Simulation summary

Calculations on wurtzite GaAs (P63mc) (at 2 GPa) with PBE0 yield a calculated energy gap of 1.68 eV. Measurements on GaAs (phase not stated) at ambient pressure find a band gap of 1.42 eV (298 K, direct, intrinsic).
Calculations on Fe (Fm3̄m, cubic) with LDA (remark: doubtful) yield a largest on-site spin moment of 0.000 μ_B. Measurements on Fe (γ, Fm-3m) find an ordered moment of 0.7 μB (for Fe, neutron diffraction).
With PBEsol, we obtain for InSb (remark: doubtful) a density ρ of 5.665 g/cm³. In experiments on it, the density is 5780 kg/m³ (zincblende, 298 K).
Calculations on Na₆CO (P6̄m2, hexagonal) with PBEsol yield an average DOS within approximately ±0.2 eV of the Fermi level of 0.328 states/eV per atom.
With LAK, we obtain for Hf3GeO8 (P2/m) a calculated energy gap of 3.48 eV.
Calculations on Fe3PdN (Pm-3m) with TPSS yield a magnetic moment per atom of 1.63 μ_B/atom.
With optB88-vdW, we obtain for HfTi3O8 (Cmmm) (-3% biaxial strain in the (100) plane) an average electron effective mass of 0.78 m_e.
Calculations on ordered W₀.₂₅Mo₀.₇₅N (P3̄m1, trigonal) (-2% biaxial strain parallel to (0001)) with PBE yield an average volume per atom of 9.8 Å^3/atom.
With LDA, we obtain for Ni₂Al (P3̄m1, trigonal) (+2% (112̄0) biaxial strain, out-of-plane dimension fixed) a calculated energy gap of 0.00 eV.
With r2SCAN+rVV10, we obtain for Sr₂MnO₄ (I4/mmm, tetragonal) a magnetic moment per atom of 0.00 μ_B/atom.
Calculations on LuScSi2O7 (C2) (-0.8% biaxial strain in the (010) plane) with PBEsol yield a hole effective mass mh* harmonically averaged over directions of 2.748 m_e, a strain energy per atom of 1.411 meV per atom and a mean biaxial stress (tension positive) of -2.163 GPa.
With LDA, we obtain for In₂AlPAs₂ (Cm, monoclinic) (uniaxially strained by +1.6% along [010]) an average electron effective mass of 0.05 m_e.